Simulation summary

Calculations on an Au_Cu center (site 3 of 3) in ScHf2Cu9 (C2/m, no. 12) (1 out of 27) with DFT-PBEsol yield a substitutional energy of -0.26 eV.
Calculations on Nb substituting for Zr in Zr2Rh2Ag (P4/mbm) (1 in 12) with DFT-r2SCAN yield a substitutional energy of 1.08 eV.
Calculations on Ga substituting for Pt (site 1 of 3) in Pt3Ni2CuAl9 (P3m1) (1 in 9) with DFT-r2SCAN yield a substitutional energy of 2.92 eV.
With MACE-MPA-0 (machine-learned potential), we obtain for a Ga_Al center (site 2 of 3) in ordered In0.5Al1.5BAs3 (P1, no. 1) (1 out of 6) a substitutional energy of 0.23 eV.
Calculations on Pb substituting for Ga (next to 2 As and 2 Se) in AgGa3As2Se2 (P-4m2) (1 in 12) with PET-MAD-S 1.6+D3(BJ) (machine-learned potential) yield a substitutional energy of 1.61 eV.
With DFT-r2SCAN, we obtain for a Hf_V center in magnesium orthovanadate (Cmce, no. 64) (1 out of 4) (remark: doubtful) a substitutional energy of 0.53 eV.
With r2SCAN+rVV10, we obtain for Ge substituting for Sn in Ag2HgSnSTe3 (Cm) (1 in 4) a substitutional energy of 0.39 eV.
Calculations on a Ca_V center in A15 V3Ge (Pm-3n, no. 223) (1 out of 24) with DFT-HSE06 yield a substitutional energy of 3.73 eV.